Calculated properties

## monoclinic HfO2 (P21/c), complex formed by an yttrium-on-hafnium substitution and a zirconium-on-hafnium substitution, charge +1, spin 1, about C1 symmetry, nucleus: Hf with 7 O at 2.06 to 2.18 Å, 2.17 Å from the atom with the most spin
hybrid DFT (HSE06) results
remark: the isotropic part lacks core polarization
¹⁷⁷Hf A-tensor eigenvalue of smallest magnitude: -8.16 MHz
intermediate-magnitude principal value of the ¹⁷⁷Hf hyperfine tensor: -8.80 MHz
¹⁷⁷Hf A-tensor eigenvalue of largest magnitude: -9.49 MHz